Computed values

BaSr3Ca4 [#31] was studied in r²SCAN, where its elastic stiffness C11 equals 31.5 GPa, its elastic stiffness C12 equals 6.4 GPa, its elastic stiffness C13 equals 3.8 GPa, its elastic stiffness C22 equals 19.8 GPa, its elastic stiffness C23 equals 13.5 GPa and its elastic stiffness C33 equals 21.8 GPa. Within r2SCAN+rVV10, C22H16O2 [#1] is found to have an E_above_hull of 185 meV per atom, an atomization energy per atom of 5.39 eV per atom and a D_calc of 1.37 g/cm^3.